We ran RPBE//rev-vdW-DF2 on the reaction Mo(cyclo[CCHCHCHCH])(CO)2(NO)* → Mo(CO)2(NO)* + cyclo[CCHCHCHCH]* on Mo(111) (remark: this method puts whole depositions too far uphill) and found that its reaction energy (each species adsorbed separately) is -0.56 eV.
When the reaction Ru(dmbd)(CO)3 → C9H9O3Ru* + H* (by C-H scission; Ru(dmbd)(CO)3 = tricarbonyl(2,3-dimethylbutadiene)ruthenium) at a full inhibitor layer of acetic acid (bound by AcOH → C2H3O2* + ½ H2; 7.6 per nm²), less one molecule per cell, on pristine Ru(0001) (1.57 nm² periodic slab model) is calculated with rev-vdW-DF2//r2SCAN+rVV10 (remark: not checked against measurements; a product has no bond to the surface, and might desorb), the reaction energy (from the separated reactants to the adsorbed products) is 0.72 eV.